Calculated properties

Within rev-vdW-DF2, the band of the O-H stretch of OH bonded to Hf (the lower in wavenumber of 2 such; one mode per cell) at the reacting site after the step Hf-O-H* + SiMe3(NMe2) → Hf-O-SiMe3* + HNMe2 (earlier: HfCl4 binds at O-H and loses Cl as HCl, then H2O replaces the grafted group's Cl with OH, releasing HCl (three times)) on α-cristobalite SiO<sub>2</sub>(101) surface with 4.9 single silanol groups per nm² (1.6 nm² surface cell) (remark: not checked against measurements; another conformer than in r2SCAN+rVV10; the product may have lower forms) is found to have an infrared intensity (per cell, field normal to the surface) of 15 km/mol.